According to DFT-r2SCAN, F incorporated on the O sublattice (site 2 of 5) in B-type Sc2O3 [C2/m, monoclinic] (1 in 18) (remark: doubtful: it includes the strain energy of another functional's geometry) has an energy of substitution of 0.75 eV.